First-principles data

B2 BePd (space group Pm3̄m, No. 221)
functional: PBE
remark: doubtful
average Fermi velocity: 5.549 10⁵ m/s